First-principles data

## tetragonal ordered PbZr0.5Ti0.5O3 in #99, interstitial Li (Li_i)
r2SCAN meta-GGA results
relaxation volume of one Li interstitial: 4.5 Å3
net cell magnetic moment change ΔM for one added Li atom: 0.00 Bohr magnetons

## orthorhombic Ba4CN4 in #62, interstitial Li (Li_i)
r2SCAN meta-GGA results
relaxation volume of one Li interstitial: 37.5 Å3
net cell magnetic moment change ΔM for one added Li atom: 0.00 Bohr magnetons

## rhombohedral ordered Cd0.8Zn0.2O in #160, interstitial Li (Li_i)
r2SCAN meta-GGA results
relaxation volume of one Li interstitial: 4.2 Å3
net cell magnetic moment change ΔM for one added Li atom: 0.00 Bohr magnetons

## monoclinic Ga2S3 in #9, interstitial Li (Li_i)
r2SCAN meta-GGA results
relaxation volume of one Li interstitial: 20.9 Å3
net cell magnetic moment change ΔM for one added Li atom: 0.00 Bohr magnetons

## tetragonal ordered HgSn0.5Si0.5P2 in #82, interstitial Li (Li_i)
r2SCAN meta-GGA results
relaxation volume of one Li interstitial: 16.9 Å3
net cell magnetic moment change ΔM for one added Li atom: 0.00 Bohr magnetons

## orthorhombic ordered Cd0.6Zn0.4Te0.2Se0.8 in #44, interstitial Li (Li_i)
r²SCAN+rVV10 results
relaxation volume of one Li interstitial: 19.0 Å3
net cell magnetic moment change ΔM for one added Li atom: 0.00 Bohr magnetons

## orthorhombic Nb4Ti3BaO17 in #63, interstitial Li (Li_i)
r2SCAN meta-GGA results
relaxation volume of one Li interstitial: -2.1 Å3
net cell magnetic moment change ΔM for one added Li atom: 0.97 Bohr magnetons

## Na2CdGe2Se6 in Cc, interstitial Li
r²SCAN+rVV10 results
relaxation volume of one Li interstitial: 7.6 Å3
net cell magnetic moment change ΔM for one added Li atom: 0.00 Bohr magnetons

## tetragonal Al8Ge in #139, interstitial Li (Li_i)
r2SCAN meta-GGA results
relaxation volume of one Li interstitial: 34.9 Å3
net cell magnetic moment change ΔM for one added Li atom: 0.00 Bohr magnetons

## cubic Zn3N2 in #206, interstitial Li (Li_i)
r2SCAN meta-GGA results
relaxation volume of one Li interstitial: 9.2 Å3
net cell magnetic moment change ΔM for one added Li atom: 0.00 Bohr magnetons

## tetragonal Cu3Sr6N5 in #105, interstitial Li (Li_i)
r2SCAN meta-GGA results
relaxation volume of one Li interstitial: 8.0 Å3
net cell magnetic moment change ΔM for one added Li atom: 0.00 Bohr magnetons

## tetragonal NbHfO4 in #109, interstitial Li (Li_i)
r2SCAN meta-GGA results
relaxation volume of one Li interstitial: 4.7 Å3
net cell magnetic moment change ΔM for one added Li atom: 0.45 Bohr magnetons

## tetragonal In3BiTe4 in #139, interstitial Li (Li_i)
r²SCAN+rVV10 results
relaxation volume of one Li interstitial: 25.9 Å3
net cell magnetic moment change ΔM for one added Li atom: 0.00 Bohr magnetons

## orthorhombic Hg2MgSe2S in #36, interstitial Li (Li_i)
r²SCAN+rVV10 results
relaxation volume of one Li interstitial: 14.4 Å3
net cell magnetic moment change ΔM for one added Li atom: 0.00 Bohr magnetons